Calculated properties

Within SevenNet-l3i5 (machine-learned potential), KGaSiS₄ (space group I4̄, No. 82) (I4̄-ordered, unlike-pair fraction 33%) is found to have an E − E(I4̄ order, 100% unlike pairs) of 44.58 meV per atom.

HfZr₄CN₄ (space group R3m, No. 160) was studied in PBEsol, where its crystallographic density D_x equals 8.521 g/cm3, its mean nearest-neighbor separation equals 2.266 Å, its unit-cell edge length a equals 3.233 Å, its unit cell dimension c equals 39.50 Å and its mean Zr-site bond distance (CN = 6) equals 2.295 Å.